First-principles data

antipolar Pbca Hf0.5Zr0.5O2 (201) slab in vacuum (8 cation layers), indexed with a = 10.0 Å, b = 5.2 Å, c = 5.1 Å, alternating Hf/Zr layers, coverage of 6 H2O per 75 Å² surface cell on each side | r2SCAN+rVV10 (remark: not checked against measurements; some molecules are loosely bound and turn easily; sensitive to the arrangement of H; the k-mesh can miss a band edge) | ionisation energy (face with the higher vacuum level): 6.85 eV | ionisation energy (face with the lower vacuum level): 6.63 eV | electron affinity (face with the higher vacuum level): 2.40 eV | electron affinity (face with the lower vacuum level): 2.17 eV | calculated band gap (counting any surface states): 4.45 eV